{"compound": "CaLaZn", "space_group": "I4mm", "system": "(100) surface, 3.6 Å film", "method": "WC", "remark": "doubtful", "DOS within ~0.2 eV of EF [states/eV per atom]": 1.381}
{"compound": "Cd3Hg2S2Se3", "space_group": "#160", "method": "LDA", "remark": "doubtful: it includes the strain energy of another functional's geometry", "formation enthalpy [eV per atom]": -0.43}